compound & space group & system & functional & remark & result \\
\hline
triclinic Li$_2$Zr$_{12}$O$_{25}$ & No. 1 & - & HSE06, of the electrons alone, at long wavelengths & - & birefringence 0.163; refractive index 1.849 \\
PoO2 & Fm-3m & - & HSE06, on the structure from B3LYP & - & electronic permittivity in HSE06 7.15 \\
olivine-type Mg$_2$SiS$_4$ & - & - & r²SCAN's bands fitted to HSE06's (with spin-orbit coupling) & - & band gap of the bands used, in HSE06 with spin-orbit coupling 4.03 eV \\
monoclinic Hf$_2$Cr$_2$C$_3$(31-1) slab & No. 12 & - & DFT-r2SCAN & - & work function 3.87 eV \\
tetragonal Na$_2$Ba$_3$ & No. 139 & - & r²SCAN+rVV10 & - & density 2.77 g/cm³; energy above competing phases 23 meV/atom; cohesive energy 1.78 eV/atom; states at Fermi level 0.85 per eV per atom \\
orthorhombic DyZr$_3$Ir$_2$ & No. 26 & - & r²SCAN+DMFT at 600 K with a fixed double counting & with mostly assumed scattering & paramagnet's electronic thermal conductivity at 600 K by DMFT 19.2 W/(m K) \\
orthorhombic Mn$_3$V$_2$O$_8$ & No. 64 & gap: own, wavelength: 496, thickness: 200 & r²SCAN+U & - & theoretical height of the onset of absorption above the band gap 0.07 eV; theoretical Kane energy of the transition across the least direct gap 0.27 eV; refractive index at 496 nm 3.19; birefringence at 496 nm 0.426 \\
Ca2CuAlSe4 & I-42m & - & DFT-HSE06 & - & theoretical band gap 2.37 eV \\
triclinic MgMn$_2$(PO$_4$)$_2$F$_2$ & No. 2 & - & r²SCAN+U & - & energy of formation -2.59 eV/atom \\
monoclinic LiCa$_3$Ga$_3$ & No. 12 & - & DFT-r2SCAN & - & theoretical band gap 0.00 eV \\
cubic GaZr$_3$N$_4$(110) slab & No. 221 & - & DFT-r2SCAN & - & surface energy 0.92 J/m2 \\
Mg2CdZnS4 & I-42m & - & Boltzmann transport at a constant relaxation time (r²SCAN's bands fitted to HSE06's, with spin-orbit coupling) & - & ratio of the best axis's peak power factor with electrons at 600 K to the worst axis's at that doping 1.1; ratio of the best axis's peak power factor with holes at 600 K to the worst axis's at that doping 1.1; complexity factor with 10²¹ holes per cm³ at 600 K 4.2 \\